First-principles data

According to r2SCAN+rVV10, a free-standing Hf$_{0.5}$Zr$_{0.5}$O$_2$ slab (parent phase: tetragonal P42/nmc, orientation: (001), cation layers: 6) (indexed with a = 3.6 Å, b = 3.6 Å, c = 5.2 Å, alternating Hf/Zr layers, coverage of 2 H$_2$O per 26 Å² surface cell on each side) (remark: not checked against measurements; it may have no barrier to the lower form; only metastable) has an E − E$_{ref}$ (ref.: bulk monoclinic P21/c with isolated H$_2$O at 0 K) of 65.2 meV per cation and a ΔE above the lowest-energy configuration found for the same film of 35 meV per cation. According to PBEsol on r2SCAN+rVV10 geometries, a free-standing ZrO$_2$ slab (parent phase: antipolar orthorhombic Pbca, orientation: (100), cation layers: 6) (2 adsorbed H$_2$O per face per 27 Å² surface unit cell, indices based on a 10.1 × 5.3 × 5.1 Å unit cell) (remark: not checked against measurements) has an E − E$_{ref}$ (ref.: bulk monoclinic P21/c with isolated H$_2$O at 0 K) of 0.1 meV per cation and a parent-crystal ΔE vs. bulk monoclinic (P21/c) of 41.0 meV per cation. At the one-shot HSE06 on r2SCAN+rVV10 orbitals and geometries level, an isolated slab with 8 metal-atom layers built from bulk P21/c HfO$_2$ in the (110) orientation (double-sided H$_2$O adsorption, 3 per side per 38 Å² cell) (remark: not checked against measurements) shows an E − E$_{ref}$ (ref.: bulk monoclinic P21/c with isolated H$_2$O at 0 K) of -63.8 meV per cation.